Computed values

r2SCAN-D4//ωB97X-D3(BJ) gives dissociative electron capture by gaseous SnF2(NH2) to give SnF(NH2) + F⁻ (remark: not checked against measurements) a reaction threshold energy from thermochemistry at 0 K of -0.14 eV.

HSE06 ΔSCF on r2SCAN+rVV10 geometries predicts that a C atom (in C6H18N3Sn; bonded to 3 H and N; one of 6 alike) of reacted Sn(NMe2)4 (split into C6H18N3Sn (on Si) and C2H6N (on Si)) on hydrogen-passivated Si(100)-2×1 surface with a single H on every dimer atom (θ = 0.85 nm⁻²) (remark: not checked against measurements; other products may be lower) has a shift in C 1s binding energy from that of C bonded to 3 H and N in tetrakis(dimethylamido)tin(IV) vapour of -0.94 eV.

r2SCAN-D4//ωB97X-D3(BJ) predicts that the electron-induced heterolytic cleavage GeCl(OH)2 → Ge(OH)2⁺ + Cl⁻ in the gas phase (remark: not checked against measurements) has a reaction threshold energy from thermochemistry at 0 K of 8.02 eV.

rev-vdW-DF2 predicts that adsorbed H2 on Ir(111) with preadsorbed C at 3.9 atoms/nm² (cell cross-section 1.03 nm^2) (remark: an adsorbed state may be short-lived; only a state on top of the layer, and a chemisorbed one may have been missed) has a length of the H–H bond in the adsorbed state of 0.75 angstrom.

r2SCAN+rVV10 gives wurtzite AlN with Y on 16.7% of the cation sites, with the dopants filling adjacent basal planes in turn (stress-free, Al40Y8N48 cell, lowest unconstrained path found for polarization reversal in 48 formula units) (remark: not checked against measurements) an energy barrier to polarisation reversal, ΔE_b of 53.3 meV per formula unit.

rev-vdW-DF2 predicts that a bilayer of α-In2Se3-type In2S3 (fourfold side down) in AbBcA BaAcB stacking (sites lettered from the bottom, anions in capitals) (remark: not checked against measurements; rough, as the gap is nearly or fully closed; a layer's own planes slip at some shifts, so it may keep its form only by symmetry) has a valence band edge E_v relative to the vacuum above the top surface of -7.191 eV and an E_C − E_vac,top of -7.193 eV.

RPBE-D3//r2SCAN+rVV10 predicts that HfCl4/hydroxylated m-HfO2(-111), OH density 2.3 nm⁻² terminal and 2.3 nm⁻² bridging (coverage 0.76 per nm², reacted: split into HfCl3 (on Hf and O) and Cl (on Hf), 1 Hf-Cl bond opened) (remark: not checked against measurements; other products may be lower) has a reactive adsorption energy from the gas (negative if exothermic) of -2.23 eV.

RPBE on rescaled r2SCAN geometries gives a substrate-free layer, 0.77 nm thick, parallel to the (100) plane of NiSi [#62] (conduction along [010] at 300 K, slab of 12 atomic layers cleaved to leave Si 0.87 Å above the underlying Ni plane on each face, ordered array of 5.4 O adatoms per nm² on the upper face) (remark: not checked against measurements) a ballistic conductance per width G/W at -0.2 eV relative to the Fermi level of 6.64 G₀/nm, a ballistic conductance per width G/W at -0.1 eV relative to the Fermi level of 7.03 G₀/nm, a ballistic conductance per width G/W at +0.1 eV relative to the Fermi level of 5.78 G₀/nm and a ballistic conductance per width G/W at +0.2 eV relative to the Fermi level of 5.80 G₀/nm.

LAK predicts that Ta3AlC2 [P63/mmc] (remark: not checked against measurements) has a resistivity–mean free path product for transport along a, constant-λ approximation of 80.2 ×10⁻¹⁶ Ω m², a resistivity–mean free path product for transport along c, constant-λ approximation of 108 ×10⁻¹⁶ Ω m² and a product of bulk resistivity and electron mean free path, averaged over current directions, with constant mean free path of 87.8 ×10⁻¹⁶ Ω m².

r²SCAN predicts that In on Ga's site next to a vacancy of N in wurtzite GaN [P63mc] (net spin 0 μB at charge +1 and 1 μB at charge 0) (remark: one charge would lose its carrier to a band; this method missed its lab check) has a trap level E_t − E_v (0/+) of 2.39 eV and a trap depth E_c − E_t (0/+) of -0.03 eV.

RPBE//rev-vdW-DF2 predicts that alpha-Ta2C (remark: not checked against measurements) has a harmonic formation enthalpy at 298 K of -0.625 eV/atom.

r2SCAN+rVV10 gives an inhibitor layer of bis(dimethylamino)dimethylsilane (bound by SiMe2(NMe2)2 + H* → SiC4H12N* + C2H7N) on hydroxylated monoclinic ZrO2 (-111) surface with a bridging OH density of 4.5 nm⁻² (simulation cell cross-section 1.33 nm²) (remark: this method missed its lab check on layers' densities and losses) a number of molecules per unit area at saturation (until sites run out or further molecules gain over 0.5 eV less than the first) of 2.3 molecules per nm².

r²SCAN predicts that an O atom (bonded to 4 In; 3.69 Å from the defect) at an O vacancy (charge 0; the missing O was bonded to 4 In; nearest metals In at 2.0 Å, In at 2.0 Å, In at 2.4 Å, In at 2.7 Å and In at 4.0 Å) in amorphous In2O3 (remark: such values missed their lab check; a learned potential made the glass; it may ionize in a larger cell) has a C_Q (e²qQ/h) of ¹⁷O of -1.89 MHz and a quadrupolar asymmetry parameter η_Q of 0.27.

r²SCAN predicts that W interstitial in a-MoN (initial guess: largest voids, structure relaxed, mean across sites) (remark: a learned potential made the glass) has a Q_B(W), relaxed site of 1.67 e, a V_B(W), relaxed site of 11.9 Å^3, a μ(W) at the equilibrium site of 0.0 μ_B and a relaxed NN distance around W of 2.02 angstrom.

r2SCAN+rVV10 predicts that AlN (wurtzite), Sc content 41.7% of cation sites ((0001)-oriented film at -1% epitaxial strain, biaxial, one Al28Sc20N48 special quasirandom structure, uniform switching through the hexagonal layered (h-BN-type) phase) (remark: not checked against measurements) has an energy barrier to polarisation reversal, ΔE_b of 235.6 meV per formula unit and a ΔE between final and initial polarization states, E_final − E_initial, with dopants kept on their original sites of -2.8 meV per formula unit.

HSE06 gives (Al, Ta)-codoped t-Hf0.5Zr0.5O2 (P42/nmc) with dopants on 12.5% and 12.5% of cation sites, respectively (0 GPa, Hf12Zr12Al4Ta4O64 quasirandom supercell, single configuration) (remark: not checked against measurements; the tetragonal cell is distorted, and is tetragonal only on average) a calculated electronic band gap (counting any defect levels) of 5.3 eV.

transition-state theory on optB88-vdW//r2SCAN+rVV10 gives the reaction O-[C4H12NSi]* + MoO2Cl2 → O-MoOCl2(O[C4H12NSi])* at a full inhibitor layer of bis(dimethylamino)dimethylsilane (bound by SiMe2(NMe2)2 + H* → SiC4H12N* + C2H7N; 2.1 per nm²) on amorphous SiO2 with 4.1 OH per nm² (1.45 nm² cell, gas at 10 Pa) (remark: not checked against measurements; one patch of a glass that a learned potential made; the product can fall back, so it assumes a further step that takes 1 s; the slab has a lower form; with estimated vibrations) a log10 of net reaction events per site per second at 250 °C, disregarding competing reactions of -10.8, a log10 of net reaction events per site per second at 400 °C, disregarding competing reactions of -10.7 and a log10 of net reaction events per site per second at 550 °C, disregarding competing reactions of -11.2.

PBE0-D3(BJ)//ωB97X-D3(BJ) predicts that the gas-phase ion-pair formation e⁻ + nPrCOOH → CH3CH2CH2CO⁺ + OH⁻ + e⁻ (parent molecule: butyric acid) (remark: not checked against measurements) has a reaction threshold energy from thermochemistry at 0 K of 9.72 eV.

r2SCAN ΔSCF on HSE06 geometries predicts that a Hf atom (bonded to 6 O at 2.07 to 2.32 Å; 1.9 Å from the defect's centre; 1.4 Å into the orthorhombic Hf0.5Zr0.5O2 from the interface) at an O vacancy (charge 0; 0.4 Å into the orthorhombic Hf0.5Zr0.5O2 from the interface) in a stack of (100)-oriented orthorhombic Hf0.5Zr0.5O2 on amorphous SiO2 (remark: atoms' shifts narrowly missed their lab check; one small model of the interface; the alloy is an ordered stand-in; the frozen core made Hf's shifts 21% too large in test molecules) has a defect-induced shift in the Hf 4f binding energy of the same atom of -0.65 eV.

HSE06 (partly with r2SCAN force constants) + T-matrix and Boltzmann transport gives Ga substituting for C (GaC) in 4H-SiC (4H phase, 1×10²⁰ defects/cm³ on C h sites, +1 charge state, spin moment 2 μ_B each, excluding scattering by free carriers, isotropic average) (remark: the same calculation in r2SCAN missed its lab check on dopants that give free carriers; the defect's scattering is probably a little low; leaves out scattering by the defect's spin or reorientation; from a small supercell, whose images affect the defect strongly) a κ_lat at 300 K with boundary scattering (L = 20 nm) of 22.5 W m⁻¹ K⁻¹, a κ_lat at 300 K with boundary scattering (L = 100 nm) of 42.5 W m⁻¹ K⁻¹ and a κ_lat at 300 K with boundary scattering (L = 1000 nm) of 66.5 W m⁻¹ K⁻¹.

LDA gives zinc-blende-type GaN alloyed with Dy at a cation fraction of 33.3% (0 GPa, Ga32Dy16N48 quasirandom supercell, single configuration) (remark: the same calculation in HSE06 missed its lab check; 4f levels left out) a calculated electronic band gap (counting any defect levels) of 1.9 eV.

PBE0-D3(BJ)//ωB97X-D3(BJ) gives the gas-phase EI fragmentation pathway SnCl4(OH2) + e⁻ → [SnCl4]⁺ + H2O + 2e⁻ (remark: not checked against measurements) a reaction threshold energy from thermochemistry at 0 K of 11.32 eV.

r2SCAN+rVV10 gives one Sn atom on free-standing pristine hexagonal bilayer SiO2 (where it lands, in a periodic sheet of 84 atoms) an ε_HOMO relative to E_vac on the atom's side of -4.16 eV and an energy of the lowest unoccupied state referenced to the atom-side vacuum level of -3.09 eV.

r2SCAN+rVV10 predicts that an isolated slab with 6 metal-atom layers built from bulk antipolar Pbca Hf0.5Zr0.5O2 in the (010) orientation (uncapped, strained +3% along both in-plane axes, Hf and Zr each occupying every other cation plane, face indexed on a 10.0 × 5.2 × 5.1 Å lattice) (remark: not checked against measurements; it may have no barrier to the lower form; only metastable) has an average bond length d_avg in cation layer 1 counted from the side where the vacuum level is higher of 2.055 angstrom, an average bond length d_avg in cation layer 2 counted from the side where the vacuum level is higher of 2.161 angstrom, an average bond length d_avg in cation layer 3 counted from the side where the vacuum level is higher of 2.165 angstrom, an average bond length d_avg in cation layer 4 counted from the side where the vacuum level is higher of 2.160 angstrom, an average bond length d_avg in cation layer 5 counted from the side where the vacuum level is higher of 2.142 angstrom and an average bond length d_avg in cation layer 6 counted from the side where the vacuum level is higher of 2.054 angstrom.